Calculations on near-interface Zn_Al in an a-Al₂O₃/a-InGaZn₄O₇ stack (0.1 Å from interface 2 in a-Al₂O₃, coordinated by 4 O) with HSE06 (remark: one site in one model; the glass itself may hold the carrier; this method missed its lab check; includes rebonding) yield a vertical level above valence band of amorphous InGaZn4O7 (charge 0 to -1) of 2.26 eV, a relaxation energy after the vertical transition (charge 0 to -1) of 1.43 eV and a mass-weighted displacement ΔQ between the charge states (0/-1) of 3.8 amu^½ Å.